{"formula": "clathrate-I Au3Ba4Si20", "xc": "r2SCAN", "fraction of the positive contribution to thermal expansion canceled by modes with negative Grüneisen parameters at 300 K (r2SCAN) [%]": 0.00, "orientationally averaged coefficient of linear thermal expansion αL at 300 K from fully quasiharmonic r²SCAN calculations [10⁻⁶/K]": 9.3}
{"formula": "kesterite Ag2ZnGeS4", "sg": "I-4", "xc": "r2SCAN", "fraction of the positive contribution to thermal expansion canceled by modes with negative Grüneisen parameters at 300 K (r2SCAN) [%]": 22, "orientationally averaged coefficient of linear thermal expansion αL at 300 K from fully quasiharmonic r²SCAN calculations [10⁻⁶/K]": 7.6, "r2SCAN-calculated strength of the thermoelastic relaxation at 300 K [parts per thousand]": 5.33}